DFT results

* CoNi3GeSi3 (No. 6): LDA minimum first-shell distance around Si 2.233 angstrom, longest Si–neighbour distance in the first coordination sphere 2.714 angstrom
* ordered Ge0.5Si0.5O2 (No. 5): PBEsol minimum first-shell distance around Si 1.618 angstrom, longest Si–neighbour distance in the first coordination sphere 1.629 angstrom
* Li6SiMoO8 (No. 6): PBE minimum first-shell distance around Si 1.653 angstrom, longest Si–neighbour distance in the first coordination sphere 1.668 angstrom
* W2MoGeSi5 (No. 8): PBE minimum first-shell distance around Si 2.595 angstrom, longest Si–neighbour distance in the first coordination sphere 2.711 angstrom
* Ti2SiGe (P21/m): PBEsol minimum first-shell distance around Si 2.392 angstrom, longest Si–neighbour distance in the first coordination sphere 2.833 angstrom
* WV3Si2Ge2 (No. 6): r²SCAN minimum first-shell distance around Si 2.502 angstrom, longest Si–neighbour distance in the first coordination sphere 3.064 angstrom
* ordered Ge0.25Si0.75O2 (No. 10): PBEsol minimum first-shell distance around Si 1.774 angstrom, longest Si–neighbour distance in the first coordination sphere 1.813 angstrom
* HgSiO3 (No. 12): PBE minimum first-shell distance around Si 1.725 angstrom, longest Si–neighbour distance in the first coordination sphere 1.882 angstrom
* HfZrSi3 (No. 9): r²SCAN minimum first-shell distance around Si 2.463 angstrom, longest Si–neighbour distance in the first coordination sphere 3.017 angstrom
* SiGe (P21/m): PBE minimum first-shell distance around Si 2.369 angstrom, longest Si–neighbour distance in the first coordination sphere 2.438 angstrom
* ordered NiGe0.5Si0.5 (No. 11): PBE minimum first-shell distance around Si 2.287 angstrom, longest Si–neighbour distance in the first coordination sphere 2.413 angstrom
* ordered Si0.5Ge0.125Sn0.375 (No. 3): PBEsol minimum first-shell distance around Si 2.409 angstrom, longest Si–neighbour distance in the first coordination sphere 2.592 angstrom
* Si3C2Ge (Cm): r²SCAN minimum first-shell distance around Si 1.877 angstrom, longest Si–neighbour distance in the first coordination sphere 1.983 angstrom
* ordered Zr0.25Ti0.75Si (No. 6): PBEsol minimum first-shell distance around Si 2.399 angstrom, longest Si–neighbour distance in the first coordination sphere 2.847 angstrom
* HfTi2Ni2Si3 (No. 6): PBEsol minimum first-shell distance around Si 2.269 angstrom, longest Si–neighbour distance in the first coordination sphere 2.918 angstrom
* ordered Sn0.75Si0.25O2 (No. 10): r²SCAN minimum first-shell distance around Si 1.733 angstrom, longest Si–neighbour distance in the first coordination sphere 1.924 angstrom
* SnSi5C6 (Cm): PBEsol minimum first-shell distance around Si 1.827 angstrom, longest Si–neighbour distance in the first coordination sphere 1.958 angstrom
* RuCoNi2Si8 (P2/m): LDA minimum first-shell distance around Si 2.262 angstrom, longest Si–neighbour distance in the first coordination sphere 2.898 angstrom
* HfTi3Si3Ge (No. 6): PBE minimum first-shell distance around Si 2.419 angstrom, longest Si–neighbour distance in the first coordination sphere 2.867 angstrom
* Ge3Si5C4 (Pm): PBE minimum first-shell distance around Si 1.850 angstrom, longest Si–neighbour distance in the first coordination sphere 2.546 angstrom
* NbTi3C2Si2 (Pmm2), +1% biaxial strain in the (010) plane, other dimensions held: PBEsol (remark: doubtful) minimum first-shell distance around Si 2.637 angstrom
* ordered Si3.5Ge1.5C2 (No. 8): PBE minimum first-shell distance around Si 1.904 angstrom, longest Si–neighbour distance in the first coordination sphere 2.029 angstrom
* IrPt2NiSi4 (Pm): PBE minimum first-shell distance around Si 2.368 angstrom, longest Si–neighbour distance in the first coordination sphere 2.794 angstrom
* Pt7PdGeSi7 (Pm): PBEsol minimum first-shell distance around Si 2.402 angstrom, longest Si–neighbour distance in the first coordination sphere 2.890 angstrom